According to r2SCAN meta-GGA, In4NP2As [P-4m2] (Pmm2 order with 57% unlike pairs) (remark: doubtful: a label or description may not fit the structure that was computed) has an energy relative to the Pmm2 order with 29% unlike pairs of -4.062 meV/atom.